DFT results

* O8RhSSe (Cm), at p = 4 GPa: vdW-DF-C09 calculated bandgap 0.0 eV
* Mn4P3 (C2/m), at p = 12 GPa: SOGGA magnetization M 1.0 μB per atom
* MnAu8Cu2 (C2/m), -0.75% biaxial strain in the (100) plane: DFT-r2SCAN D(E) averaged from about 0.4 eV below to about 0.4 eV above E_F 0.286 states/eV per atom, spin polarization ratio near the Fermi energy -4.11 %, max. atomic spin moment m_s 4.373 μ_B, strain-induced change in total energy 0.648 meV atom⁻¹, half-trace of the in-plane stress tensor (compression negative) -0.807 GPa
* O (P42/mnm), at 4 GPa: HSE06+D3(BJ) calculated bandgap 2.7 eV
* C18H14N2S4 (P21/c), (100) biaxial strain, ε = -0.5%: r²SCAN+D4 (remark: doubtful) hole eff. mass (directional harmonic avg.) 4.396 m0
* Cu2MgS4Sn (P-42m): evGW@r²SCAN calculated bandgap 0.9 eV; vs measured: Cu2MgS4Sn (I-42m): band gap 1.6 eV
* NiPd2Sn4 (R-3m), under uniaxial strain of +4.5% in the [1-100] direction: DFT-r2SCAN D(E) averaged from about 0.2 eV below to about 0.2 eV above E_F 0.354 states/eV per atom, strain-induced change in total energy 9.351 meV atom⁻¹, uniaxial normal stress (compression negative) 3.232 GPa
* Ti5Si (R32), at 7.5 GPa: WC calculated bandgap 0.0 eV
* AtI7Sn4 (Cm): r²SCAN+rVV10 electron band mass 0.31 m0
* AsS (arsenic monosulfide) (C2/c), at p = 4.5 GPa: r²SCAN0 calculated lowest direct band-gap energy E_dir 2.589 eV
* Cd2HgSSe2 (Cmc21): DFT-r2SCAN formation energy per atom -0.6 eV per atom
* C3H3N7S3 (P-1): r²SCAN+D4 (remark: doubtful) hole eff. mass (directional harmonic avg.) 4.669 m0
* Ba2C3 (Pnnm): DFT-PBEsol electron band mass 0.90 m0
* Ba6O8Sn (Fm-3m), using the Sr6SnO8 cell parameters: B1WC calculated lowest direct band-gap energy E_dir 2.708 eV
* AgEuFTe (P4/nmm): DFT-r2SCAN (remark: without LO-TO splitting) highest-frequency Γ mode without LO–TO splitting 257 cm^-1
* Cu2I4Mg (Cmmm): rMGGAC calculated bandgap 0.0 eV